{"formula": "In solute at the (20-21)[1-210] symmetrical tilt grain boundary in hcp Ru", "case": "Ru substitutional site, 1.2 Å off the boundary plane, 1 solute/0.72 nm²", "xc": "r2SCAN meta-GGA", "remark": "this method missed its lab check", "segregation energy from a substitutional site in bulk Ru (negative if bound) [eV]": -0.20}
{"formula": "V at the Ru(0001)/β-Si3N4(0001) coincidence interface", "case": "solute substitution for Ru at a distance of 3.0 Å from the interface plane, one solute per 1.58 nm², 25:3 surface-cell coincidence, 30° rotation, strain on Si3N4 2.6% and 2.6%", "xc": "r2SCAN meta-GGA", "remark": "not checked against measurements; an idealized interface, with no sites tried inside the Si3N4", "segregation energy from a substitutional site in bulk Ru (negative if bound) [eV]": -0.42}